First-principles data

According to DFT-PBEsol, AuGaTe$_{2}$ (space group P4/mmm, #123) (P4/mmm order with 50% unlike pairs) has a density of states within about 0.4 eV of the Fermi energy of 0.432 states/eV per atom. According to PBE+D3(BJ), Hf$_{3}$Te$_{4}$ (space group R-3m, #166) (-1.5% biaxial strain in the (0001) plane) has a (0001) out-of-plane strain of 0.803 %.